PBE+D3(BJ) gives Hg2SSe (space group P3m1) (+2.4% biaxial strain in the (0001) plane, other dimensions held) an energy relative to the unstrained cell of 10.45 meV/atom and a mean in-plane stress, positive in tension of 2.424 GPa.
r²SCAN+D3(BJ) predicts that LiBGeO4 (space group I-4, tetragonal) (ε_biax = +2.4% in the (001) plane, all other strains zero) has an energy relative to the unstrained cell of 7.333 meV/atom and a mean in-plane stress, positive in tension of 4.720 GPa.
MACE-MPA-0+D3(BJ) (machine-learned potential) gives La2TaNbO8 (space group P2, monoclinic) (ε_[001] = -0.5%, uniaxial) an energy relative to the unstrained cell of 0.187 meV/atom and a uniaxial stress, positive in tension of -0.832 GPa.
MEAM (force field) gives Nb6Fe7 mu phase (under biaxial strain of -1% in the (0001) plane) an energy relative to the unstrained cell of 2.118 meV/atom and a mean in-plane stress, positive in tension of -2.388 GPa.
PBE+D3(BJ) predicts that In8TeS3Se4 (space group P3m1, trigonal) (ε_[1-100] = -1%, uniaxial) has an energy relative to the unstrained cell of 0.514 meV/atom and a uniaxial stress, positive in tension of -0.552 GPa.
MACE-MPA-0+D3(BJ) (machine-learned potential) predicts that ordered InSe0.75S0.25 (space group P3m1, trigonal) (ε_[1-100] = +0.5%, uniaxial) has an energy relative to the unstrained cell of 0.135 meV/atom and a uniaxial stress, positive in tension of 0.293 GPa.
PET-MAD-S 1.6 (machine-learned potential) gives KH3F4 (space group R-3c, rhombohedral) (ε_[1-100] = +1.5%, uniaxial) (remark: doubtful: it relaxed to a cell whose proportions differ from the given one's by over 8%) an energy relative to the unstrained cell of 0.308 meV/atom and a uniaxial stress, positive in tension of 0.585 GPa.
PET-OMAD-S (machine-learned potential) gives YSc6AlN8 (space group C2/m, monoclinic) (ε_[001] = -0.8%, uniaxial) an energy relative to the unstrained cell of 0.809 meV/atom and a uniaxial stress, positive in tension of -2.920 GPa.